Q: What does DFT (LDA) give for InSeS (C2/m) (remark: doubtful)?
A: The me* is 0.27 m₀.

Task: estimate the LAK result for Y₂TaNbN₄O₂ (Pm) (remark: doubtful).
Answer: me* 1.16 m₀

Task: estimate the rev-vdW-DF2 result for Se2S (P1) (-3.6% biaxial strain in the (001) plane).
Answer: me* 0.29 m₀

Task: estimate the DFT-HSE06 result for RuAgF₆ (R3̄) (+2.4% uniaxial strain along [0001], other dimensions held) (remark: doubtful).
Answer: me* 4.42 m₀

Task: estimate the PBEsol+D3(BJ) result for C₁₈H₁₀Cl₂N₂ (P2₁/c) (remark: doubtful).
Answer: me* 4.04 m₀

Q: What does GAM give for Cs2US4 (I4/mmm)?
A: The me* is 0.94 m₀.

Experiment gives Kr (solid, Fm-3m) an electron mass of 0.5 m_e (from Wannier series of methyl iodide impurity, impurity absorption spectra).
Q: What does r²SCAN+D3(BJ) give for krypton (Kr) (P6₃/mmc)?
A: The me* is 0.47 m₀.

Task: estimate the r²SCAN+rVV10 result for RuF₂Br₂ (Cmmm) (remark: not the ground state).
Answer: me* 1.98 m₀

Task: estimate the DFT (LDA) result for C₁₂H₁₂S₄ (P2₁/c) (at 3 GPa).
Answer: me* 5.60 m₀

Task: estimate the DFT-PBEsol result for PbTiAs₂O₈ (C2/m).
Answer: me* 1.10 m₀

Q: What does rVV10 give for C₃₄H₄₄ (P1̄) (at 1.5 GPa) (remark: doubtful: the cell isn't fully relaxed)?
A: The me* is 3.24 m₀.

Task: estimate the r²SCAN+D3(BJ) result for CCl3F3Si (C2/m).
Answer: me* 2.10 m₀

Q: What does DFT (LDA) give for Rb₂CaH₄ (I4/mmm)?
A: The me* is 0.73 m₀.

Task: estimate the r²SCAN+D3(BJ) result for C₆H₁₂N₂O₈ (P1̄) (at 2 GPa) (remark: doubtful).
Answer: me* 4.08 m₀

Q: What does r²SCAN+rVV10 give for C₇H₅NO₅ (P1̄) (+1.6% biaxial strain in the (100) plane) (remark: doubtful)?
A: The me* is 3.54 m₀.

Task: estimate the DFT-PBEsol result for Ge₈Cd₂SeS₅Te₄ (Cm).
Answer: me* 0.18 m₀

Task: estimate the r²SCAN+D3(BJ) result for CH₄N₂Se (P4/nmm) (at 2 GPa).
Answer: me* 0.77 m₀

Task: estimate the DFT (LDA) result for Pb₂CdZnO₂S₂ (P3m1) (remark: doubtful).
Answer: me* 0.34 m₀

Q: What does DFT-r2SCAN give for Pb4Sn3Se2Te5 (R3m)?
A: The me* is 0.15 m₀.

Task: estimate the DFT-PBEsol result for double perovskite Ba₂YSbO₆.
Answer: me* 0.41 m₀

Task: estimate the DFT (LDA) result for Pb₂SnHf₃O₉ (Cmmm) (remark: doubtful).
Answer: me* 0.26 m₀

Task: estimate the HLE17 result for AgAlGeO₄ (I4̄) (+2.4% biaxial strain in the (001) plane).
Answer: me* 0.58 m₀

Q: What does vdW-DF3-opt1 give for Pb₃ZrTi₂O₉ (Cmmm) (at 6 GPa)?
A: The me* is 0.68 m₀.

Task: estimate the BEEF-vdW result for KRhS₂ (R3m).
Answer: me* 0.46 m₀